r²SCAN gives Na_Si in zircon-type HfSiO4 a distance from the Na atom to its nearest neighbour, O (charge -2) of 1.98 Å, a displacement of the Na atom from the lattice site (charge -2) of 0.42 Å, a distance from the Na atom to its nearest neighbour, O (charge -3) of 1.95 Å and a displacement of the Na atom from the lattice site (charge -3) of 0.01 Å.
ωB97M-V//ωB97X-D3(BJ) predicts that the gas-phase proton-transfer reaction Ga(C2H5)2(NH2) + NH3 → Ga(C2H5)(NH2)2 + C2H6 has a Eckart tunneling factor at the highest transition state (100 °C) of 8.7, a Eckart tunneling factor at the highest transition state (200 °C) of 3.2, a Eckart tunneling factor at the highest transition state (300 °C) of 2.1 and a Eckart tunneling factor at the highest transition state (400 °C) of 1.7.